compound	space group	theory	remark	result
Ta7Fe17Al8	Fm-3m	r²SCAN	-	maximum local moment m_max 2.85 μ_B; spontaneous magnetization 0.09 T; absolute DOS spin polarization at E_F 100 %; energy of the lowest non-ferromagnetic order relative to the ferromagnetic state 12 meV per magnetic atom
Tl3MoBrF5	Cm	r2SCAN+U	the magnetic order is undecided	maximum local moment m_max 1.69 μ_B; spontaneous magnetization 0.16 T; energy of the lowest non-ferromagnetic order relative to the ferromagnetic state 0.0 meV per magnetic atom
strontium calcium cobalt nitride (SrCaCoN2)	C2/m	r²SCAN	-	maximum local moment m_max 1.63 μ_B; spontaneous magnetization 0.00 T; energy of the lowest non-ferromagnetic order relative to the ferromagnetic state -177 meV per magnetic atom
intermetallic Ti5In3	P63/mcm	r²SCAN	-	maximum local moment m_max 0.79 μ_B; spontaneous magnetization 0.02 T; absolute DOS spin polarization at E_F 9 %; energy of the lowest non-ferromagnetic order relative to the ferromagnetic state -6 meV per magnetic atom
K2NiF5	P4/mmm	r2SCAN+U	-	maximum local moment m_max 0.91 μ_B; spontaneous magnetization 0.00 T; energy of the lowest non-ferromagnetic order relative to the ferromagnetic state -81 meV per magnetic atom
sodium nickel hafnium oxide (Na2NiHfO4)	P2/m	r2SCAN+U	-	maximum local moment m_max 1.70 μ_B; spontaneous magnetization 0.00 T; energy of the lowest non-ferromagnetic order relative to the ferromagnetic state -2 meV per magnetic atom
iridium tungsten oxide (IrWO6)	R-3	r2SCAN+U	-	maximum local moment m_max 0.63 μ_B; spontaneous magnetization 0.00 T; absolute DOS spin polarization at E_F 0.00 %; energy of the lowest non-ferromagnetic order relative to the ferromagnetic state -82 meV per magnetic atom
CsVF3	Pm-3m	HSE	-	maximum local moment m_max 2.33 μ_B; spontaneous magnetization 0.00 T; energy of the lowest non-ferromagnetic order relative to the ferromagnetic state -24 meV per magnetic atom